Calculated properties

Task: estimate the HSE06 on r²SCAN+rVV10 geometries result for a single layer of SnS-type GeSe (armchair strain: +4%, zigzag axis: fixed, ions relaxed, initial structure: polar) (remark: not checked against measurements).
Answer: in-plane 2D polarization 505 pC/m and effective charge of a metal atom over its polar displacement 4.2 e

Q: What does HSE06 on r²SCAN+rVV10 geometries give for a single layer of NbOI2-type NbOCl2 (at +2% strain along the metal-oxygen chain axis with the other axis held, relaxed from a polar start) (remark: not checked against measurements)?
A: The in-plane 2D polarization is 196 pC/m and the effective charge of a metal atom over its polar displacement is 8.9 e.